Simulation summary

[HISS+SOC] orthorhombic iridium palladium germanide (IrPdGe2) in Pmn21, orthorhombic, (100) surface plane, slab thickness = 5.4 Å: calculated band-gap energy = 0.0 eV
[PBEsol] monoclinic W-Al compound WAl4 in Cm, monoclinic, In-for-Al substitution (InAl) (site 2 of 7), 1/24 substitution: substitution energy E_sub = 1.0 eV
[HSE06] rhombohedral rubidium zinc phosphide (RbZn4P3) in R-3m, rhombohedral, Sb-for-P substitution (SbP) (4-fold site), 1/12 substitution: substitution energy E_sub = 0.9 eV
[r2SCAN-L] Ca2IrRh3 in R-3m, neutral Ir vacancy, 24-atom cell (remark: doubtful: the average over energy may be far from the value at the Fermi level itself, and can even change the other way): D(E) averaged from about 0.4 eV below to about 0.4 eV above EF = 0.970 states/eV per atom
[r²SCAN] Y3Rh2PdIn3 in P-62m, (10-10) surface, 12.9 Å film: work function Φ = 3.4 eV
[rev-vdW-DF2] cubic spinel zinc gallate, Sc-for-Ga substitution (ScGa), 1/8 substitution: calculated largest Eg near the Fermi energy = 2.526 eV, calculated energy gap between occupied and unoccupied states = 2.526 eV
[r2SCAN+D3(BJ)-ATM] tetragonal Mg2Sr2SiGe in P4mm, tetragonal, neutral N interstitial (N_i), 24-atom host supercell, chemical potentials taken from the elemental phases: defect formation energy = -0.4 eV
[HSE12s] trigonal calcium magnesium phosphide (CaMg5P4) in P-3m1, trigonal, (11-20) surface plane, slab thickness = 4.2 Å: CBM depth below vacuum = 2.9 eV
[HSE06] rhombohedral In4CdAs4Se in R3m, rhombohedral, (11-20) surface plane, slab thickness = 8.6 Å: CBM depth below vacuum = 3.9 eV
[PBEsol] tetragonal niobium nickel silicide (NbNi2Si2) in I4/mmm, tetragonal, neutral Nb on the Ni site (NbNi), supercell of 25 atoms: D(E) averaged from about 0.4 eV below to about 0.4 eV above EF = 0.502 states/eV per atom
[PBEsol] rhombohedral Ca-Ag-Ga compound CaAg2Ga in R-3m, rhombohedral (remark: without LO-TO splitting): maximum zone-center phonon frequency (no LO-TO splitting) = 204 1/cm
[r²SCAN] monoclinic Sc-Zr-Au compound ScZr2Au6 in C2/m, monoclinic, (100) surface plane, slab thickness = 4.3 Å: D(E) averaged from about 0.2 eV below to about 0.2 eV above EF = 0.725 states/eV per atom
[r²SCAN] cubic W-Rh compound WRh7 in Fm-3m, cubic: D(E) averaged from about 0.4 eV below to about 0.4 eV above EF = 1.028 states/eV per atom
[HISS] triclinic palladium sulfide (Pd5S2) in P-1, triclinic, neutral S vacancy defect (VS), supercell of 28 atoms: D(E) averaged from about 0.4 eV below to about 0.4 eV above EF = 0.343 states/eV per atom
[HSE06] Nb3WMo2 in Cmmm, neutral Nb-on-Mo antisite, 24-atom cell: D(E) averaged from about 0.4 eV below to about 0.4 eV above EF = 0.655 states/eV per atom
[PBEsol] tetragonal tantalum silicide (Ta4Si3) in I4/mmm, tetragonal: volume per atom = 16 A^3/atom
[PBEsol] rhombohedral rubidium lanthanum thallium iodide (RbLaTl2I6) in R3, rhombohedral, Pb-for-Tl substitution (PbTl) (site 1 of 2), 1/6 substitution: substitution energy E_sub = 1.6 eV
[PBE0-1/3+SOC] rhombohedral AgLaSeTe in R-3m, rhombohedral: calculated largest Eg near the Fermi energy = 3.166 eV, calculated energy gap between occupied and unoccupied states = 3.166 eV
[rVV10] BaSe2O5 in C2/c, neutral Cu interstitial, 32-atom cell, from the pure elements: defect formation energy = 1.4 eV
[r²SCAN] tetragonal Mg-Zr-In compound MgZr2In in P4/mmm, tetragonal, Sn-for-In substitution (SnIn), 1/8 substitution: substitution energy E_sub = -0.4 eV
[r2SCAN+D3(BJ)-ATM] KCNSe in P21/c, (010) surface, 3.7 Å film: ionisation energy = 5.5 eV
[r²SCAN] orthorhombic Ca-Zn-Ga compound Ca6Zn5Ga in Cmmm, orthorhombic, neutral Ca vacancy defect (VCa) (next to 1 Ga and 7 Zn), supercell of 36 atoms: D(E) averaged from about 0.4 eV below to about 0.4 eV above EF = 0.577 states/eV per atom
[HSE06+D3(BJ)] monoclinic hafnium platinum sulfide (HfPtS4) in C2/m, monoclinic, 2D sheet, 1 monolayer: ionisation energy = 6.7 eV
[PBEsol] fluorite-type samarium dihydride: formation enthalpy = -0.6 eV/atom; vs expt.: formation enthalpy = -187.4 kJ/mol (single crystal, 298 K)
[PBEsol] rhombohedral double perovskite TaBiBa2O6, Rh-for-Ta substitution (RhTa), 1/4 substitution: total spin moment per cell = 2 Bohr magnetons, largest atomic spin magnetic moment = 0.927 Bohr magnetons
[optB88-vdW] ZrIr3B4 in P63/m, Hf substituting for Zr, 25% Hf: D(E) averaged from about 0.4 eV below to about 0.4 eV above EF = 0.272 states/eV per atom
[r²SCAN] Cd25Fe2S27 in Imm2, close pair (remark: doubtful: the moment doesn't fit the electron count, so bands are partly filled on this k-mesh): total spin moment per cell = 8.748 Bohr magnetons, largest atomic spin magnetic moment = 3.687 Bohr magnetons
[r²SCAN] orthorhombic CsCaBr3 (cesium calcium bromide) in Cmcm, orthorhombic, Rb-for-Cs substitution (RbCs), 1/6 substitution: calculated largest Eg near the Fermi energy = 4.977 eV, calculated energy gap between occupied and unoccupied states = 4.977 eV
[PBEsol] tetragonal Ti-In compound Ti2In5 in P4/mbm, tetragonal, (100) surface plane, slab thickness = 5.0 Å: D(E) averaged from about 0.2 eV below to about 0.2 eV above EF = 1.429 states/eV per atom
[PBEsol] orthorhombic Mg-Zn-Ga compound Mg2Zn3Ga4 in Fmmm, orthorhombic, (110) surface plane, slab thickness = 6.6 Å (remark: doubtful: the cells may differ in a second way, such as a distortion that only some of them made, so their differences needn't come from the stated change): E_surf = 0.8 J/m2
[PBEsol] ScInZnSe3 in Cmcm, (110) surface, 3.7 Å film: CBM depth below vacuum = 3.8 eV
[r2SCAN+SOC] Nb3Rh in Pm-3n, Sc substituting for Nb, 1 in 24 (remark: doubtful: it includes the strain energy of another functional's geometry): substitution energy E_sub = 0.1 eV